Formula & Space group & Functional & Remark & Total magnetic moment per atom [Bohr magnetons per atom] \\
\hline
tetragonal LaZnPO & No. 129 & r2SCAN+rVV10 & - & 0.00 \\
rhombohedral Ca2AsSe & No. 166 & r2SCAN & the magnetic order is undecided & 0.09 \\
rhombohedral NaSbSe2 & No. 166 & r2SCAN & - & 0.00 \\
triclinic Mg2Zn5Al2O14H14Br4Cl2F4 & No. 2 & r2SCAN+rVV10 & - & 0.00 \\
BaRu2Ge2 & I4/mmm & PBEsol & - & 0.00 \\
hexagonal LiAgSe & No. 194 & r2SCAN+D4 & - & 0.00 \\
orthorhombic Sc3ZnAl7Ge & No. 47 & r2SCAN & - & 0.00 \\
trigonal Li2Zr7S9 & No. 162 & r2SCAN & - & 0.00 \\
tetragonal Sc2CF & No. 123 & r2SCAN & - & 0.00 \\
orthorhombic CsNd2Br7 & No. 36 & r2SCAN & 4f moments left out & 0.00 \\
orthorhombic MgB2C & No. 63 & r2SCAN & - & 0.00 \\
monoclinic SrNb2Si4O14 & No. 7 & r2SCAN & - & 0.00 \\
orthorhombic NaCa2Br5 & No. 63 & HSE06 & - & 0.00 \\
tetragonal PtAu2Al6 & No. 139 & r2SCAN & - & 0.00 \\
tetragonal ZnBeS2 & No. 115 & r2SCAN & - & 0.00 \\
anti-post-perovskite V3PN & - & PBEsol & - & 0.00 \\
triclinic Ba6Sr3Pb3Cu6Sn6Sb2S32 & No. 1 & HSE06 & - & 0.00 \\
orthorhombic Na2W2O7 & No. 46 & r2SCAN & - & 0.00 \\
Tl2CaS2 & R-3m & r2SCAN+rVV10 & - & 0.00 \\
ZrTaAsS & P3m1 & r2SCAN+rVV10 & - & 0.00 \\
Mg2BN2Cl & P-6m2 & HSE06 & - & 0.00 \\
cubic Hf3TaN4 & No. 221 & r2SCAN & - & 0.00 \\
rhombohedral Mn2GaCr3Se8 & No. 166 & r2SCAN & - & 0.00 \\
tetragonal BaMoO3 & No. 123 & r2SCAN+U & - & 0.00 \\
tetragonal BeAl2C2 & No. 115 & r2SCAN & - & 0.00 \\
monoclinic Cs3KHf2O6 & No. 11 & r2SCAN & - & 0.00 \\
orthorhombic K5Cu3O4 & No. 36 & r2SCAN+U & - & 0.00 \\
orthorhombic BeGaAsTe & No. 33 & r2SCAN+rVV10 & - & 0.00 \\
tetragonal NiSc4N3 & No. 99 & LDA & - & 0.00 \\
hexagonal AlBO3 & No. 182 & r2SCAN & - & 0.00 \\
monoclinic TlBaLaSc2S6 & No. 9 & r2SCAN & - & 0.00 \\
BiInSnGeTe6 & R3 & r2SCAN+rVV10 & - & 0.00 \\